With r2SCAN, we obtain for Er1 Li1 S2 (space group R-3m) a stiffness coefficient c11 of 127 GPa, a stiffness coefficient c12 of 33.2 GPa, a stiffness coefficient c13 of 22.8 GPa, a stiffness coefficient c33 of 82.3 GPa, a stiffness coefficient c44 of 22.8 GPa and a stiffness coefficient c14 of -5.5 GPa.
With r2SCAN, we obtain for Ag1 Al7 (space group R-3m) a plasma frequency ω_p of 8.79 eV, an rms Fermi velocity ⟨v_F²⟩^(1/2) of 12.1 ×10⁵ m/s, a ρ_0λ product of 8.22 ×10⁻¹⁶ Ω m², a smallest intraband plasma frequency of 8.30 eV, a Drude plasma energy (maximum over directions) of 9.02 eV and a ρλ along the most favorable axis of 7.71 ×10⁻¹⁶ Ω m².